{"compound": "Mo₆BaO₁₂", "space_group": "R3̄, rhombohedral", "method": "HSE06", "calculated electronic band gap [eV]": 2.36}
{"compound": "Al₃ScCaO₇", "space_group": "Cc, monoclinic", "method": "HSE06", "calculated electronic band gap [eV]": 6.16}
{"compound": "AlCuF₆", "space_group": "P2₁/c, monoclinic", "method": "HSE06", "calculated electronic band gap [eV]": 3.94}
{"compound": "strontium thioaluminate (SrAl₂S₄)", "space_group": "I422, tetragonal", "method": "HSE06", "calculated electronic band gap [eV]": 4.95}
{"compound": "Nb2O5", "space_group": "Pmmn", "method": "DD-RSH-CAM with spin-orbit coupling", "calculated electronic band gap [eV]": 4.74, "experiment": "Nb2O5 (phase not stated): band gap 3.4 eV (approximate)"}
{"compound": "V₇S₈", "space_group": "P3₁21, trigonal", "method": "HSE06", "calculated electronic band gap [eV]": 0.77}
{"compound": "La₂RbPS₂", "space_group": "P3̄m1, trigonal", "method": "r2SCAN+rVV10", "calculated electronic band gap [eV]": 1.43}
{"compound": "Ga₅V₄O₁₆(PO₄)·H₂O", "space_group": "P1, triclinic", "method": "an optimally tuned hybrid with spin-orbit coupling", "calculated electronic band gap [eV]": 6.26}